{"compound": "AmVSiO₅", "space_group": "P1̄", "method": "r2SCAN+U shifted to the HSE06 gap", "refractive index at long wavelengths": 2.20, "electronic permittivity": 4.84, "refractive index at 589 nm": 3.49, "birefringence at long wavelengths": 0.462, "birefringence at 589 nm": 2.762, "onset of direct absorption at 1 per μm [eV]": 2.08}
{"compound": "Y₄PSe₃", "space_group": "I4/mmm", "method": "r2SCAN meta-GGA", "bulk modulus [GPa]": 84}
{"compound": "Cs2Pm2HfTe6", "space_group": "C2/m", "method": "r2SCAN+rVV10", "hole mass (along b) [m_e]": 0.32, "hole mass (along a) [m_e]": 0.36, "hole mass (normal to the ab plane) [m_e]": 9.3}
{"compound": "Ti₅CN₄", "space_group": "Immm", "method": "r2SCAN meta-GGA", "remark": "metallic, and in good metals electrons carry most of the heat", "electronic thermal conductivity by Wiedemann Franz at 300 K [W/(m K)]": 41, "bulk over shear modulus": 1.41, "longitudinal sound speed [km/s]": 10.3, "transverse sound speed [km/s]": 6.23, "mean sound speed [km/s]": 6.89, "Debye temperature [K]": 965, "minimum lattice thermal conductivity [W/(m K)]": 2.8}
{"compound": "ScOs2", "space_group": "P63/mmc", "method": "r2SCAN meta-GGA", "states at the Fermi level [per eV per atom]": 0.88}
{"compound": "ScTi2Ir2", "space_group": "Cmcm", "method": "r2SCAN meta-GGA", "nearest neighbours (Ti–Ir) [Å]": 2.63, "nearest neighbours (Sc–Ir) [Å]": 2.73}
{"compound": "ordered Ba₀.₅Sr₀.₅Cu₅", "space_group": "Pmmm", "method": "r2SCAN meta-GGA", "plasma frequency [eV]": 4.27, "rms Fermi velocity [×10⁵ m/s]": 4.81, "resistivity times mean free path [×10⁻¹⁶ Ω m²]": 15.3, "lowest plasma frequency [eV]": 3.28, "highest plasma frequency [eV]": 5.53, "resistivity times mean free path along best axis [×10⁻¹⁶ Ω m²]": 10.0}
{"compound": "Sc₃Mg₂Ru", "space_group": "Cmmm", "method": "r2SCAN meta-GGA", "mean Bader basin volume (Sc) [Å³]": 14.2, "mean Bader basin volume (Mg) [Å³]": 21.5, "mean Bader basin volume (Ru) [Å³]": 39.5}
{"compound": "AgAu₄Sn", "space_group": "C2/m", "method": "r2SCAN meta-GGA", "remark": "metallic, and in good metals electrons carry most of the heat", "bulk over shear modulus": 6.52, "longitudinal sound speed [km/s]": 3.09, "transverse sound speed [km/s]": 1.10, "mean sound speed [km/s]": 1.25, "Debye temperature [K]": 141, "minimum lattice thermal conductivity [W/(m K)]": 0.42}
{"compound": "ScTiZnAl", "space_group": "I-4m2", "method": "r2SCAN meta-GGA", "electrons per atom (filled shells, Al 3p)": 2.8, "band centre from the Fermi level (filled shells, Al 3p) [eV]": -2.53}
{"compound": "ordered Ba₁.₅Ca₃.₅Ga₂", "space_group": "C2/m", "method": "r2SCAN meta-GGA", "volume [Å³ per atom]": 35.6}
{"compound": "Sr6La4Zn3Ru2O20", "space_group": "P1", "method": "r2SCAN meta-GGA", "mean Bader basin volume (Sr) [Å³]": 16.6, "mean Bader basin volume (La) [Å³]": 18.4, "mean Bader basin volume (Zn) [Å³]": 8.0, "mean Bader basin volume (Ru) [Å³]": 9.4, "mean Bader basin volume (O) [Å³]": 13.5}
{"compound": "Ba4ScRu3O12", "space_group": "R-3m", "method": "r2SCAN meta-GGA", "formation energy [eV per atom]": -2.41}
{"compound": "BaSrZnIn", "space_group": "F-43m", "method": "r2SCAN meta-GGA", "colour CIELAB (L*)": 83, "colour CIELAB (a*)": -5, "colour CIELAB (b*)": 0.00, "colour CIELAB (C*)": 5}
{"compound": "Pd₅Pt₂Au", "space_group": "C2/m", "method": "r2SCAN meta-GGA", "sizes of spin moments (with spin-orbit coupling, Pd) [μB]": 0.05, "sizes of spin moments (with spin-orbit coupling, Pt) [μB]": 0.07, "net spin moment (with spin-orbit coupling) [μB per formula unit]": 0.39}
{"compound": "Sc₂NiPd₅", "space_group": "Pbam", "method": "r2SCAN meta-GGA", "mean Bader charge (Sc) [e]": 1.64, "mean Bader charge (Ni) [e]": -0.13, "mean Bader charge (Pd) [e]": -0.63}
{"compound": "Ti2TaPd9", "space_group": "P4/mmm", "method": "r2SCAN meta-GGA", "mean Bader basin volume (Ti) [Å³]": 9.8, "mean Bader basin volume (Ta) [Å³]": 12.9, "mean Bader basin volume (Pd) [Å³]": 16.4}
{"compound": "C₈H₁₆CuN₄O₂", "space_group": "P1̄", "method": "r2SCAN+rVV10", "field gradient Vzz (Cu) [×10²¹ V/m²]": -4.82, "field gradient's asymmetry (Cu)": 0.30, "quadrupole coupling size (Cu) [MHz]": 25.6, "highest NQR line (Cu) [MHz]": 13.0}
{"compound": "Rb(N₂)(N₃)", "space_group": "Pmmn", "method": "r2SCAN+rVV10", "formation energy [eV per atom]": -0.15}
{"compound": "Ta₄Nb₃Mo₄", "space_group": "C2/m", "method": "r2SCAN meta-GGA", "mean Bader charge (Ta) [e]": 0.21, "mean Bader charge (Nb) [e]": 0.38, "mean Bader charge (Mo) [e]": -0.50}
{"compound": "RbHg2F8", "space_group": "C2/m", "method": "r2SCAN+rVV10", "states at the Fermi level [per eV per atom]": 0.77}
{"compound": "Pd8AgTe2", "space_group": "C2/m", "method": "r2SCAN meta-GGA", "mean interband ε2 from 800 to 2500 nm": 46}
{"compound": "ZrTiNb", "space_group": "C2/m", "method": "r2SCAN meta-GGA", "plasma frequency [eV]": 3.43, "rms Fermi velocity [×10⁵ m/s]": 2.77, "resistivity times mean free path [×10⁻¹⁶ Ω m²]": 12.6, "lowest plasma frequency [eV]": 2.73, "highest plasma frequency [eV]": 4.16, "resistivity times mean free path along best axis [×10⁻¹⁶ Ω m²]": 8.86}
{"compound": "FrK4I5", "space_group": "Immm", "method": "r2SCAN+rVV10", "mean Bader charge (Fr) [e]": 0.80, "mean Bader charge (K) [e]": 0.84, "mean Bader charge (I) [e]": -0.83}